Crystal & System & Theory & Remark & Vertical emission energy if radiative (hole capture at charge +5) [eV] & Vertical photoionization energy (hole release from charge +6) [eV] \\
\hline
monoclinic hafnium oxide & substitutional Se impurity at the O site, on the O site with 3 Hf neighbours at a mean 2.08 Å, net spin 0 μB at charge +6 and 1 μB at charge +5, in a metastable form at charge +5 & HISS & it has rearranged away from the named sites; one charge is never the lowest (negative U); an unsure charge correction; the host also self-traps holes; such values missed their lab check & 0.13 & 4.02 \\